- PbSn3 in P-4m2, (001) surface: r²SCAN work function Φ 4.5 eV
- HfTaAl6 in P4/mmm, (112) surface: GGA-PBEsol work function Φ 4.2 eV
- Hf-Fe-Co-Ga compound HfFe<sub>3</sub>Co<sub>8</sub>Ga<sub>4</sub> in R-3m, (11-20) facet: r²SCAN work function Φ 4.6 eV
- La-Ni-Cu compound LaNi<sub>3</sub>Cu<sub>2</sub> in P6/mmm, (30-31) facet, no spin: GGA-PBEsol work function Φ 3.9 eV
- La3Ni3Zn in Cmcm, (021) surface, no spin: GGA-PBEsol work function Φ 2.6 eV
- Nb<sub>3</sub>AlC (niobium aluminum carbide) in Cmcm, (150) facet: GGA-PBEsol work function Φ 4.0 eV
- ZrTaN (zirconium tantalum nitride) in P3m1, (11-20) facet: r²SCAN work function Φ 3.2 eV
- Zr2Ti3Ge4 in Pnma, (101) surface: r²SCAN work function Φ 3.9 eV